Computed values

Crystal, Functional, E_b(Xe) [kJ/mol]
Zn(aminopyrazine)(pyrazine)SiF6 at +0.6% strain, r2SCAN-D4, 30.6